Computed values

crystal & space group & system & functional & remark & surface energy σ [J m-2] \\
\hline
Sc$_{6}$Ru$_{5}$Sn (001) & Immm, No. 71 & 20.3 Å film & HSEsol & doubtful: it includes the strain energy of another functional's geometry & 2.5 \\
ordered In$_{0.4}$Ga$_{0.4}$Al$_{0.2}$Sb (100) & I-4m2, No. 119 & 6.7 Å film & hybrid DFT (HSE06) & - & 0.5 \\
MgLa$_{2}$NbO$_{6}$ (11-20) & R-3, No. 148 & 11.4 Å film & DFT (r2SCAN) & - & 0.9 \\
Ba$_{2}$SiO$_{2}$S$_{2}$ (010) & P2$_{1}$/m, No. 11 & 12.1 Å film & r²SCAN+D4 & - & 0.6 \\
RbCaSb (100) & P4/nmm, No. 129 & 10.7 Å film & hybrid DFT (HSE06) & - & 0.4 \\
ordered SrSe$_{0.8}$Te$_{0.2}$ (100) & I4/m, No. 87 & 14.9 Å film & DFT-PBEsol & - & 0.5 \\
TiWB$_{2}$ (110) & Amm2, No. 38 & 5.5 Å film & hybrid DFT (HSE06) & doubtful: it includes the strain energy of another functional's geometry & 3.5 \\
Ba$_{2}$ZnBi$_{2}$ (100) & Cmc2$_{1}$, No. 36 & 4.9 Å film & MACE-MPA-0 (machine-learned potential) & - & 0.4 \\